compound, symmetry, case, method, surface energy [J/m²]
Rh2FeTi3, "P4/mmm, No. 123", "(101) face, 8.4 Å film", DFT-PBEsol, 2.63